Bi3SbAs2Se3Te6, sheet / PBEsol / enthalpy of mixing from the two-dimensional end members BiSbSeTe2 and BiAsSeTe2 of the same structure type: 7.652 meV per atom